HSE06+MBD (on r²SCAN+D4's structures) run on α-As2Se3, scheme: MBD, parts: layers finished: E_exf (HSE06+MBD) = 13.1 meV Å⁻²